Calculated properties

## tetragonal TiTaRu2Ga4 (#99)
r2SCAN-L results
volume per atom: 15.9 Å³ per atom

## tetragonal YRh2P2 (#129)
WC results
volume per atom: 15.8 Å³ per atom

## rhombohedral CsCrTe2 (#160), +1% isotropic strain within the (0001) plane
GGA-PBEsol results
volume per atom: 31.5 Å³ per atom

## orthorhombic KCO2H (#63), -1% isotropic strain within the (100) plane
optPBE-vdW results
volume per atom: 13.9 Å³ per atom

## tetragonal Li8Si (#139)
GGA-PBEsol results
volume per atom: 17.1 Å³ per atom

## orthorhombic K2PdH3Cl (#38)
DFT-LDA results
volume per atom: 16.8 Å³ per atom

## C7H8N4Te (P21), -3% biaxial strain in the (010) plane
MACE-MPA-0+D3(BJ) (machine-learned potential) results
volume per atom: 11.1 Å³ per atom

## WC-type ruthenium monoboride
GGA-PBEsol results
volume per atom: 9.9 Å³ per atom